Compound  Symmetry  Method  Result
CdZnS2  Pmc21  DFT (r2SCAN)  field gradient Vzz (Cd) -2.55 ×10²¹ V/m²; field gradient's asymmetry (Cd) 0.01; field gradient Vzz (Zn) 0.87 ×10²¹ V/m²; field gradient's asymmetry (Zn) 0.67; quadrupole coupling size (Zn) 2.55 MHz; highest NQR line (Zn) 0.714 MHz
gold indium sulfide (AuInS$_2$)  I$\bar{4}$2m  r²SCAN+rVV10  field gradient Vzz (In) -0.37 ×10²¹ V/m²; field gradient's asymmetry (In) 0.00; quadrupole coupling size (In) 6.92 MHz; highest NQR line (In) 1.15 MHz; field gradient Vzz (S) -3.54 ×10²¹ V/m²; field gradient's asymmetry (S) 0.92
Pd-Ga-Al compound PdGa$_6$Al  C2/m  DFT (r2SCAN)  field gradient Vzz (Pd) -1.66 ×10²¹ V/m²; field gradient's asymmetry (Pd) 0.64; quadrupole coupling size (Pd) 26.5 MHz; highest NQR line (Pd) 7.44 MHz; field gradient Vzz (Al) -1.41 ×10²¹ V/m²; field gradient's asymmetry (Al) 0.42
Mg-Zr-Ag-In compound MgZrAgIn  Pmmm  DFT (r2SCAN)  field gradient Vzz (Mg) 1.59 ×10²¹ V/m²; field gradient's asymmetry (Mg) 0.15; quadrupole coupling size (Mg) 7.65 MHz; highest NQR line (Mg) 2.28 MHz; field gradient Vzz (Zr) -3.88 ×10²¹ V/m²; field gradient's asymmetry (Zr) 0.99
YMgPt2Zn2  P-3m1  DFT (r2SCAN)  field gradient Vzz (Zn) 7.55 ×10²¹ V/m²; field gradient's asymmetry (Zn) 0.00; quadrupole coupling size (Zn) 22.3 MHz; highest NQR line (Zn) 6.69 MHz
Zr-Fe-Zn compound Zr$_{11}$Fe$_4$Zn$_9$  Cmmm  DFT (r2SCAN)  field gradient Vzz (Fe) 2.58 ×10²¹ V/m²; field gradient's asymmetry (Fe) 0.08
Sc-Ag-In compound ScAg$_4$In  F$\bar{4}$3m  DFT (r2SCAN)  field gradient Vzz (Sc) 0.00 ×10²¹ V/m²; field gradient Vzz (Ag) -9.74 ×10²¹ V/m²; field gradient's asymmetry (Ag) 0.00; field gradient Vzz (In) 0.00 ×10²¹ V/m²
Ta5FeRu6  Immm  DFT (r2SCAN)  field gradient Vzz (Fe) 4.44 ×10²¹ V/m²; field gradient's asymmetry (Fe) 0.21